Computed values

| Formula | Case | Method | Remark | Q_Bader of C (ground state) [e] |
|---|---|---|---|---|
| (101) face of alpha-cristobalite (SiO2) bearing 4.9 silicon-bonded CH3 groups per square nanometer | C atom (in CO2; bonded to 2 O, and to C of the surface) of reacted CO2 (turned into C2H3O2 (with CH3 from the slab, on Si)), coverage 0.61 per nm² | r²SCAN on r²SCAN+rVV10 geometries | other products may be lower | 1.58 |